First-principles data

Within PET-OMat-S+D3(BJ) (machine-learned potential), rhombohedral Cd3ZnSTe3 (R3m, rhombohedral) ((11-20)-plane biaxial strain: -3%) is found to have a frequency of the lowest Γ-point optical mode (negative values denote imaginary frequencies) of 17.52 1/cm.
tetragonal RbKZnO2 (I4mm, tetragonal) was studied in hybrid DFT (HSE06), where its enthalpy of formation equals -1.26 eV per atom.